Q: What does r2SCAN+rVV10 give for F-covered Nb(110) at a coverage of 19.6 F atoms/nm², starting from the clean surface (0.92 nm² supercell) (remark: a rebuilt layer, which a real surface needn't reach; from a provisional projection)?
A: The mean F-Nb ICOHP for added F bonded to 3 Nb is -2.25 eV and the mean BO(F–Nb) by ICOBI, added F bonded to 3 Nb is 0.24.